Calculated properties

## ZrCu4Ga in F-43m, cubic
DFT (LDA) results
near-Fermi-level density of states (DOS, window half-width ≈ 0.4 eV): 0.592 states/eV per atom

## NbAg4 in I4/m, tetragonal
DFT-PBEsol results
near-Fermi-level density of states (DOS, window half-width ≈ 0.4 eV): 0.812 states/eV per atom
Hill shear modulus: 37.69 GPa
Hill Young's modulus E_H: 103.9 GPa
stiffness matrix element C11: 179.7 GPa
stiffness matrix element C12: 119.0 GPa
stiffness matrix element C13: 127.6 GPa

## La6N2Se3S in C2, monoclinic
BLYP results
near-Fermi-level density of states (DOS, window half-width ≈ 0.4 eV): 0.468 states/eV per atom

## ordered Sn0.875Ge0.125 in Cm, monoclinic
DFT-PBEsol results
near-Fermi-level density of states (DOS, window half-width ≈ 0.4 eV): 0.134 states/eV per atom
mixing energy relative to Ge and Sn in the P63/mmc structure: 23.02 meV atom⁻¹

## Zr3V3C5N in P4/mmm, tetragonal
DFT (r2SCAN) results
near-Fermi-level density of states (DOS, window half-width ≈ 0.4 eV): 0.430 states/eV per atom
max. atomic spin moment m_s: 1.388 Bohr magnetons

## Sc2ZrTiAg8 in I4/mmm, tetragonal
hybrid DFT (HSE06) results
near-Fermi-level density of states (DOS, window half-width ≈ 0.4 eV): 0.282 states/eV per atom
near-E_F spin polarization: 3.67 %
max. atomic spin moment m_s: 1.230 Bohr magnetons
enthalpy of mixing ΔH_mix from the P4/mmm end members ScTiAg4 and ScZrAg4: -20.76 meV atom⁻¹

## Mn4Zn3GaPb4 in Amm2, orthorhombic
DFT-PBEsol results
remark: not the ground state
near-Fermi-level density of states (DOS, window half-width ≈ 0.4 eV): 0.580 states/eV per atom
near-E_F spin polarization: -24.57 %
Hill shear modulus: 43.21 GPa
Hill Young's modulus E_H: 107.7 GPa
max. atomic spin moment m_s: 2.434 Bohr magnetons
Poisson's ratio (Voigt–Reuss–Hill average): 0.246

## Sc3Co6AlIn2 in C2/m, monoclinic
DFT (r2SCAN) results
near-Fermi-level density of states (DOS, window half-width ≈ 0.4 eV): 0.418 states/eV per atom